DFT results

With r²SCAN, we obtain for Al-site Be complexed with Al-site Ge in aluminium nitride (AlN) a lowest obtained energy ΔE_min at 4.37 Å defect spacing and charge 0, measured from the closest-pair configuration of 0.21 eV.
Calculations on As-site C complexed with As-site Te in gallium monoarsenide (GaAs) with r²SCAN yield a lowest obtained energy ΔE_min at 5.67 Å defect spacing and charge 0, measured from the closest-pair configuration of 0.09 eV.
With r²SCAN, we obtain for Hf-site Ca complexed with O-site F in monoclinic hafnium(IV) oxide in P21/c, no. 14 a lowest obtained energy ΔE_min at 3.57 Å defect spacing and charge -1, measured from the closest-pair configuration of 0.57 eV, a lowest obtained energy ΔE_min at 3.73 Å defect spacing and charge -1, measured from the closest-pair configuration of 0.65 eV, a lowest obtained energy ΔE_min at 3.92 Å defect spacing and charge -1, measured from the closest-pair configuration of 0.61 eV, a lowest obtained energy ΔE_min at 4.28 Å defect spacing and charge -1, measured from the closest-pair configuration of 0.64 eV, a lowest obtained energy ΔE_min at 4.52 Å defect spacing and charge -1, measured from the closest-pair configuration of 0.62 eV and a lowest obtained energy ΔE_min at 4.77 Å defect spacing and charge -1, measured from the closest-pair configuration of 0.58 eV.
Calculations on In-site Be complexed with P-site N in indium monophosphide (InP) with r²SCAN yield a lowest obtained energy ΔE_min at 4.9 Å defect spacing and charge -1, measured from the closest-pair configuration of -0.13 eV.
With r²SCAN, we obtain for P on N's site next to Sn on Ga's site in wurtzite GaN in P63mc a lowest obtained energy ΔE_min at 3.23 Å defect spacing and charge +1, measured from the closest-pair configuration of -0.35 eV, a lowest obtained energy ΔE_min at 3.73 Å defect spacing and charge +1, measured from the closest-pair configuration of -0.22 eV, a lowest obtained energy ΔE_min at 3.74 Å defect spacing and charge +1, measured from the closest-pair configuration of -0.19 eV and a lowest obtained energy ΔE_min at 4.54 Å defect spacing and charge +1, measured from the closest-pair configuration of -0.09 eV.
Calculations on O-site C complexed with Zr-site Sr in monoclinic zirconium(IV) oxide in P21/c, no. 14 with r²SCAN yield a lowest obtained energy ΔE_min at 4.63 Å defect spacing and charge -4, measured from the closest-pair configuration of -0.77 eV and a lowest obtained energy ΔE_min at 4.94 Å defect spacing and charge -4, measured from the closest-pair configuration of -0.90 eV.
With r²SCAN, we obtain for Al-site Ca complexed with Al-site Ti in alpha-aluminum(III) oxide a lowest obtained energy ΔE_min at 3.85 Å defect spacing and charge 0, measured from the closest-pair configuration of 0.34 eV.
With r²SCAN, we obtain for Si-site Mg complexed with a Si antisite on the C site in 4H-carborundum a lowest obtained energy ΔE_min at 3.15 Å defect spacing and charge -2, measured from the closest-pair configuration of -0.81 eV, a lowest obtained energy ΔE_min at 3.61 Å defect spacing and charge -2, measured from the closest-pair configuration of -0.52 eV and a lowest obtained energy ΔE_min at 4.4 Å defect spacing and charge -2, measured from the closest-pair configuration of -0.37 eV.
Calculations on Zn-site Al complexed with a Zn vacancy in zinc monoxide (ZnO) with r²SCAN yield a lowest obtained energy ΔE_min at 4.56 Å defect spacing and charge -1, measured from the closest-pair configuration of 0.38 eV.